DFT results

crystal	space group	theory	mean bond length between the W site and its 8 nearest neighbours [angstrom]
Pt2WSe4STe	Cm	r2SCAN meta-GGA	2.719